RuV7 [I4/mmm, No. 139], -4.5% uniaxial strain parallel to [001] by DFT (r2SCAN) -> volume 13.0 Å³ per atom
MnY2S4 [Cmc21, No. 36], spin-polarized, FM by DFT (PBEsol) -> theoretical band gap 0.00 eV
CdLi2SiS2Se2 [Cc, No. 9] by DFT (PBEsol) -> volume 21.8 Å³ per atom
In8CoLa2 [P4/mmm, No. 123] by hybrid DFT (HSE06) -> density of states within about 0.4 eV of the Fermi level 0.354 states/eV per atom, shear modulus (Hill average) 37.68 GPa, Young's modulus (Hill average) 94.24 GPa, elastic constant C11 116.6 GPa, elastic constant C12 37.26 GPa, elastic constant C13 35.59 GPa
Ge2Sn3C3 [Pm, No. 6], +1.5% uniaxial strain parallel to [100] by DFT (r2SCAN) -> theoretical band gap 0.00 eV
HfSi3C4 [P-43m, No. 215], Imm2 chemical order, 50% hetero-pairs by r2SCAN+rVV10 -> onset of strong absorption (10 per μm) 3.039 eV, reflectance at 589 nm 28.82 %, refractive index at 589 nm 3.318, extinction coefficient at 589 nm 0.000, refractive index at 193 nm 2.749, extinction coefficient at 193 nm 2.324
Ca3N2 [P63/mmc, No. 194] by hybrid DFT (HSE06) -> theoretical band gap 1.58 eV [experiment: Ca3N2 (α, anti-bixbyite, Ia-3): band gap = 1.55 eV]
ScHSSe [Cmc21] by r2SCAN+rVV10 -> hole mass (harmonic mean over directions) 0.511 m_e